First-principles data

AsS2 [R-3m, No. 166]
functional: r²SCAN+D4
remark: doubtful: it includes the strain energy of another functional's geometry
formation energy: -0.03 eV/atom

C5H5NTe3 [P-1], at 1.5 GPa
functional: LDA
remark: doubtful: the gap is so narrow that the bands may be crossed or inverted
calculated band gap: 0.09 eV